Q: What does r2SCAN give for an H atom (neighbours Zn at 1.70 Å (which has 3 O), Ga at 1.73 Å (4 O); nearest O at 2.35 and 2.50 Å) at interstitial H (charge -1; as H on metal; nearest metals Zn at 1.7 Å, Ga at 1.7 Å, Ga at 2.6 Å, Ga at 2.6 Å and Ga at 3.3 Å) in a-Ga-Zn-O (cation ratio Ga:Zn = 5:1) (remark: such values missed their lab check, which had only other elements; a learned potential made the glass; usually not the lowest form at this charge)?
A: The electric quadrupole coupling constant C_Q of the ²H nucleus is 0.055 MHz and the electric field gradient asymmetry parameter is 0.40.

Q: What does r2SCAN give for an H atom (neighbours Zn at 1.60 Å (which has 3 O), Zn at 1.82 Å (4 O); nearest O at 2.43 and 2.67 Å) at interstitial H (charge -1; as H on metal; nearest metals Zn at 1.6 Å, Zn at 1.8 Å, Ga at 2.9 Å, Zn at 3.2 Å and Zn at 3.3 Å) in a-Ga-Zn-O (cation ratio Ga:Zn = 1:1) (remark: such values missed their lab check, which had only other elements; a learned potential made the glass; usually not the lowest form at this charge)?
A: The electric quadrupole coupling constant C_Q of the ²H nucleus is 0.048 MHz and the electric field gradient asymmetry parameter is 0.68.

Task: estimate the r2SCAN result for an H atom (of a hydroxyl; nearest O at 1.089 and 1.37 Å; its O has Ga at 1.87 Å (which has 4 O), Ga at 1.88 Å (4 O)) at interstitial H (charge -1; as a hydroxyl; nearest metals Ga at 2.4 Å, Ga at 2.4 Å, Ga at 2.5 Å, Ga at 2.7 Å and In at 2.9 Å) in amorphous In-Ga oxide (In:Ga = 1:2) (remark: such values missed their lab check, which had only other elements; a learned potential made the glass; metals trap two of the electrons, and in HSE06 such forms are almost never as stable as charge +1; includes a lasting rearrangement of the glass).
Answer: electric quadrupole coupling constant C_Q of the ²H nucleus 0.060 MHz and electric field gradient asymmetry parameter 0.33

Task: estimate the HSE06 on r2SCAN geometries result for an H atom (neighbours Ga at 1.79 Å (which has 4 O), Zn at 1.99 Å (3 O), In at 2.07 Å (4 O); nearest O at 2.47 and 2.56 Å; H at 2.28 Å) at an O vacancy holding two H (charge +2; as one H on metal and a hydroxyl; the missing O was bonded to 1 In, 2 Ga and 1 Zn; nearest metals Ga at 1.7 Å, Zn at 2.0 Å, In at 2.2 Å, Ga at 2.9 Å and In at 3.8 Å) in amorphous mixed oxide of indium, gallium and zinc in the atomic proportions 2:1:1 (remark: such values missed their lab check, which had only other elements; a learned potential made the glass).
Answer: electric quadrupole coupling constant C_Q of the ²H nucleus -0.029 MHz and electric field gradient asymmetry parameter 0.28

Q: What does HSE06 on r2SCAN geometries give for an H atom (of a hydroxyl; nearest O at 0.999 and 1.70 Å; its O has Ga at 1.87 Å (which has 4 O), In at 2.19 Å (5 O)) at interstitial H (charge +1; as a hydroxyl; nearest metals Ga at 2.4 Å, In at 2.6 Å, Ga at 2.7 Å, Ga at 2.9 Å and Ga at 3.0 Å) in a-In-Ga-O (cation ratio In:Ga = 1:5) (remark: such values missed their lab check, which had only other elements; a learned potential made the glass)?
A: The electric quadrupole coupling constant C_Q of the ²H nucleus is 0.195 MHz and the electric field gradient asymmetry parameter is 0.15.

Q: What does LAK on r2SCAN geometries give for an H atom (of a hydroxyl; nearest O at 0.964 and 1.92 Å; its O has Ga at 2.09 Å (which has 5 O), In at 2.13 Å (6 O), In at 2.48 Å (5 O)) at interstitial H (charge -1; as a hydroxyl; nearest metals Ga at 2.3 Å, Ga at 2.4 Å, In at 2.5 Å, Ga at 2.6 Å and In at 2.9 Å) in amorphous In-Ga-Zn oxide (In:Ga:Zn = 1:2:1) (remark: such values missed their lab check, which had only other elements; a learned potential made the glass; metals trap two of the electrons, and in HSE06 such forms are almost never as stable as charge +1; includes a lasting rearrangement of the glass)?
A: The electric quadrupole coupling constant C_Q of the ²H nucleus is 0.297 MHz and the electric field gradient asymmetry parameter is 0.04.

Task: estimate the HSE06 on r2SCAN geometries result for an H atom (of a hydroxyl; nearest O at 0.997 and 1.75 Å; its O has Ga at 1.91 Å (which has 4 O), In at 2.29 Å (6 O), In at 2.52 Å (4 O)) at interstitial H (charge -1; as a hydroxyl; nearest metals Ga at 2.3 Å, Ga at 2.3 Å, Ga at 2.7 Å, In at 2.8 Å and In at 2.9 Å) in amorphous In-Ga-Zn oxide (In:Ga:Zn = 2:3:1) (remark: such values missed their lab check, which had only other elements; a learned potential made the glass; metals trap two of the electrons, and in HSE06 such forms are almost never as stable as charge +1).
Answer: electric quadrupole coupling constant C_Q of the ²H nucleus 0.201 MHz and electric field gradient asymmetry parameter 0.10

Task: estimate the HSE06 on r2SCAN geometries result for an H atom (neighbours Zn at 1.58 Å (which has 2 O), Ga at 1.83 Å (4 O); nearest O at 2.31 and 2.37 Å) at an O vacancy with one H 2.6 Å away (charge -1; as H on metal; the missing O was bonded to 1 Ga and 3 Zn; the metals nearest to the vacant site are Ga at 1.5 Å, Zn at 1.7 Å, Zn at 1.8 Å, Zn at 3.0 Å and Ga at 3.3 Å) in amorphous In-Ga-Zn oxide (In:Ga:Zn = 1:3:2) (remark: such values missed their lab check, which had only other elements; a learned potential made the glass; metals trap two of the electrons, and in HSE06 such forms are almost never as stable as charge +1).
Answer: electric quadrupole coupling constant C_Q of the ²H nucleus 0.080 MHz and electric field gradient asymmetry parameter 0.20

Task: estimate the LAK on r2SCAN geometries result for an H atom (of a hydroxyl; nearest O at 0.992 and 1.87 Å; its O has Ga at 2.08 Å (which has 6 O), In at 2.14 Å (5 O), Ga at 2.16 Å (5 O)) at interstitial H (charge +1; as a hydroxyl; nearest metals In at 2.6 Å, Ga at 2.6 Å, Ga at 2.7 Å, In at 2.9 Å and In at 2.9 Å) in a-In-Ga-O (cation ratio In:Ga = 3:1) (remark: such values missed their lab check, which had only other elements; a learned potential made the glass).
Answer: electric quadrupole coupling constant C_Q of the ²H nucleus 0.213 MHz and electric field gradient asymmetry parameter 0.03

Q: What does LAK on r2SCAN geometries give for an H atom (neighbours Ga at 1.70 Å (which has 3 O), Zn at 1.72 Å (3 O); nearest O at 2.73 and 2.73 Å) at an O vacancy holding one H (charge +1; as H on metal; the missing O was bonded to 1 Ga and 2 Zn; nearest metals Zn at 1.8 Å, Ga at 1.8 Å, Ga at 2.8 Å, Zn at 2.9 Å and Zn at 3.4 Å) in amorphous mixed oxide of indium, gallium and zinc in the atomic proportions 1:3:6 (remark: such values missed their lab check, which had only other elements; a learned potential made the glass)?
A: The electric quadrupole coupling constant C_Q of the ²H nucleus is 0.084 MHz and the electric field gradient asymmetry parameter is 0.08.

Task: estimate the r2SCAN result for an H atom (neighbours Ga at 1.59 Å (which has 3 O); nearest O at 2.61 and 2.66 Å) at an O vacancy holding two H (charge +2; as one H on metal and a hydroxyl; the missing O was bonded to 1 In and 2 Ga; nearest metals Ga at 2.0 Å, Ga at 2.1 Å, In at 2.4 Å, In at 3.0 Å and Ga at 3.7 Å) in a-In-Ga-O (cation ratio In:Ga = 2:1) (remark: such values missed their lab check, which had only other elements; a learned potential made the glass).
Answer: electric quadrupole coupling constant C_Q of the ²H nucleus 0.071 MHz and electric field gradient asymmetry parameter 0.16

Q: What does HSE06 on r2SCAN geometries give for an H atom (neighbours Zn at 1.66 Å (which has 3 O), Zn at 1.69 Å (2 O); nearest O at 2.63 and 2.93 Å) at an O vacancy holding one H (charge -1; as H on metal; the missing O was bonded to 1 Ga and 2 Zn; nearest metals Zn at 1.4 Å, Ga at 1.6 Å, Zn at 2.3 Å, Zn at 3.2 Å and Zn at 3.3 Å) in a-Ga-Zn-O (cation ratio Ga:Zn = 1:2) (remark: such values missed their lab check, which had only other elements; a learned potential made the glass; metals trap two of the electrons, and in HSE06 such forms are almost never as stable as charge +1)?
A: The electric quadrupole coupling constant C_Q of the ²H nucleus is 0.065 MHz and the electric field gradient asymmetry parameter is 0.42.

Task: estimate the r2SCAN result for an H atom (neighbours In at 1.79 Å (which has 4 O), In at 2.07 Å (5 O); nearest O at 2.70 and 2.84 Å) at an O vacancy holding two H (charge 0; as two H on metals; the missing O was bonded to 2 In, 1 Ga and 1 Zn; nearest metals In at 2.0 Å, Ga at 2.3 Å, Zn at 2.6 Å, In at 2.6 Å and Zn at 3.5 Å) in low-density a-InGaZnO4 (ρ = 4.75 g/cm³) (remark: such values missed their lab check, which had only other elements; a learned potential made the glass; includes a lasting rearrangement of the glass).
Answer: electric quadrupole coupling constant C_Q of the ²H nucleus 0.066 MHz and electric field gradient asymmetry parameter 0.10